Computed values

Calculations on Ni7Pt5 (space group C2/m) with DFT-HSE06 yield a density of states within about 0.4 eV of the Fermi energy of 0.280 states/eV per atom, a spin polarisation near the Fermi level of -15.48 % and a maximum local spin moment of 1.201 μB.

Calculations on Ba2HfO4 (space group I4/mmm) with DFT-PBEsol yield a volume of 16.4 Å³ per atom.

With DFT-HSE06, we obtain for neutral H_i in ordered CdSe0.75Te0.25 (space group Pm) (supercell size: 32 atoms, reference: pure elements) (remark: doubtful: it includes the strain energy of another functional's geometry) a formation enthalpy of 2.22 eV.

Calculations on the (110) surface of Bi2Pd (space group Fm-3m) (7.2 Å film) with DFT-r2SCAN yield a work function of 4.24 eV.

Calculations on TaMnGe (space group P-62m) with MACE-MPA-0 (machine-learned potential) yield a volume of 14.6 Å³ per atom.

Calculations on the CdCu2SiSe3Te (0 1 0) surface (space group Cm) (8.2 Å thick film) with HSEsol yield an electron affinity (EA) of 3.89 eV.

Calculations on Cu2SbTe3 (space group Cc) with mBEEF yield a density of states within about 0.4 eV of the Fermi energy of 0.500 states/eV per atom.

With MACE-MPA-0 (machine-learned potential), we obtain for Mn2Rh3Ge (space group P-3m1) a lowest zone-centre optic mode frequency (negative when imaginary) of 109.7 cm^-1.

With SOGGA, we obtain for Na_Sr in Bi2SrO4 (space group C2/m) (1 out of 4) a total magnetic moment per cell of 0.998 μB and a maximum local spin moment of 0.304 μB.

Calculations on the (100) surface of Y2Sc2AlN5 (space group C2/m) (14.1 Å film) with DFT-PBEsol yield a work function of 2.96 eV.

With r²SCAN+D3(BJ), we obtain for I_Te (site 2 of 2) in In4Te2SeS (space group R3m) (1 out of 8) a lattice parameter a of 4.149 Å, a unit-cell edge length c of 51.31 Å, a mean dopant-site bond length (CN = 3) of 2.990 Å and a relative variation of the volume per atom of 0.505 %.

With DFT-PBEsol, we obtain for Ga_Sn in ordered Sn0.25Si0.75 (space group C2/m) (dopant: Ga, 25%) a density of states within about 0.4 eV of the Fermi energy of 0.119 states/eV per atom.

Calculations on the Al3GaInSb5 (11-20) surface (space group R3m) (6.6 Å thick film) with DFT-r2SCAN yield an electron affinity (EA) of 4.69 eV.

Calculations on Mo4Ta4Nb (space group Imm2) with DFT-r2SCAN yield a crystal density of 13.18 g cm⁻³, a nearest-neighbor distance averaged over all atoms of 2.747 Å, a lattice parameter a of 3.213 Å, a unit-cell edge length b of 9.657 Å, a unit-cell edge length c of 9.753 Å and an average nearest-neighbor distance around Mo (CN = 8) of 2.769 Å.

As measured, Mg0.5Zn0.5O (alloy) has a band gap of 4.5 eV (film, metastable solid solution). With DFT-HSE06, we obtain for Cu_Zn in ordered Mg0.5Zn0.5O (space group P4/nmm) (1 out of 8) (remark: doubtful) a calculated width of the largest electronic gap close to EF of 3.164 eV.

With DFT-r2SCAN, we obtain for Cr_W in epsilon-tungsten hemicarbide (1 out of 18) a lattice parameter a of 5.205 Å, a unit-cell edge length c of 4.730 Å, a mean dopant-site bond length (CN = 3) of 2.014 Å and a relative variation of the volume per atom of -1.052 %.